{"compound": "LaMoO4F (lanthanum fluoride molybdate)", "space_group": "C2/m, #12", "system": "(11-1) face, terminated by O over MoO and O, from the bulk band edges", "method": "HSE", "electron affinity [eV]": 4.8}
{"compound": "calcium tin oxide Ca9Sn3O2", "space_group": "P-3m1, #164", "system": "(10-10) face, terminated by CaSn over 2 Ca, from the bulk band edges", "method": "r²SCAN", "electron affinity [eV]": 3.1}